Calculated properties

Q: What does r2SCAN meta-GGA give for the 189Os Mössbauer effect in triclinic KOs2O6 (P-1, #2)?
A: The average isomer shift relative to a ¹⁸⁹Ir source is -0.47 mm/s.

Task: estimate the r2SCAN meta-GGA result for the 189Os Mössbauer effect in hexagonal ErOs2 (P63/mmc, #194).
Answer: average isomer shift relative to a ¹⁸⁹Ir source -1.40 mm/s